When a Zn atom (bonded to 4 O; 3.50 Å from the defect) at interstitial H (charge -1; as a hydroxyl; nearest metals Ga at 2.3 Å, Ga at 2.3 Å, Zn at 3.0 Å, Ga at 3.0 Å and Ga at 3.1 Å) in amorphous Ga-Zn oxide (Ga:Zn = 5:1) is calculated with DFT (r2SCAN) (remark: not checked against measurements; a learned potential made the glass; the structure isn't a minimum in HSE06; metals trap two of the electrons; without the cell's charged background, about 0.2 eV higher per unit of positive charge; with the core hole its sign may differ), the initial-state Zn 1s core-level binding energy shift relative to the Zn average in the defect-free film is 0.46 eV and the initial-state Zn 1s core-level binding energy shift relative to the same atom in the defect-free structure is 0.03 eV.
When a Ga atom (neighbours O at 1.83, 1.85, 1.89 and 1.97 Å; nearest metal Ga at 2.99 Å; 4.15 Å from the defect) at an O vacancy holding one H (charge 0; as H on metal; the missing O was bonded to 1 In and 2 Ga; nearest metals Ga at 1.9 Å, In at 2.2 Å, Ga at 2.3 Å, Ga at 3.1 Å and Ga at 3.5 Å) in non-crystalline In-Ga oxide of metal composition In:Ga = 1:5 is calculated with LAK on r2SCAN geometries (remark: a learned potential made the glass; this form is never the stable one in HSE06), the spin-up minus spin-down s-electron count in the atomic PAW sphere is 0.023 electrons, the p contribution to the atom's net spin in its projector augmented-wave (PAW) sphere is 0.028 electrons and the spin-up minus spin-down d occupation in the atom's PAW sphere is 0.009 electrons.